First-principles data

With r²SCAN+rVV10, we obtain for the reaction Ru(C5H5)* + H2 → RuH(C5H5)* + H* (with that H on an atom that held the fragment) on methylated amorphous SiO2 (a model of SiOCH), with 2.8 Si-CH3 and 1.4 OH per nm², carrying the product of O-H* + RuCp2 → O-Ru(C5H5)* + CpH (1.45 nm² of surface per supercell) (remark: one patch of a glass that a learned potential made; the slab may have a lower form) a length of the new H-O bond in the product of 0.98 Å and a length of the new Ru-H bond in the product of 1.68 Å.